First-principles data

## a-InGaZnO4 at a low density of 5.53 g/cm³, Ga atom (bonded to 4 O; 2.74 Å from the defect) at interstitial H (charge +1; as a hydroxyl; nearest metals Zn at 2.3 Å, Zn at 2.4 Å, In at 2.5 Å, Ga at 2.7 Å and Ga at 3.4 Å)
DFT (r2SCAN) results
remark: such values missed their lab check; a learned potential made the glass; the sign means little, as η is near 1
⁷¹Ga quadrupolar coupling constant C_Q: -14.9 MHz
asymmetry parameter η of the electric field gradient tensor: 0.93